Simulation summary

DD-PBE0 on HSE06 geometries predicts that Ti substituting for Zr complexed with N substituting for O in monoclinic ZrO2 (charge 0, spin 1/2, on the O site with 3 Zr at a mean 2.09 Å, about C1 symmetry, nucleus: Zr with 6 O at 2.03 to 2.28 Å and 1 N at 2.24 Å, 2.24 Å from the atom with the most spin) (remark: hardly checked against measurements for such a metal; this charge is never the stable one; the isotropic part lacks core polarization) has a ⁹¹Zr anisotropic hyperfine coupling constant b (A∥ = a + 2b) of -0.46 MHz.
r²SCAN on HSE06 geometries predicts that Y substituting for Hf complexed with Ga substituting for Hf in ordered Hf0.5Zr0.5O2 (No. 7) (polar orthorhombic phase, Hf and Zr in alternate (001) planes, charge -1, spin 1/2, about C1 symmetry, nucleus: Zr with 7 O at 2.02 to 2.27 Å, 2.27 Å from the atom with the most spin) (remark: a lower, rearranged state exists; the isotropic part lacks core polarization; in a test radical the isotropic part was over 25% off the all-electron value) has a ⁹¹Zr anisotropic hyperfine coupling constant b (A∥ = a + 2b) of 0.25 MHz.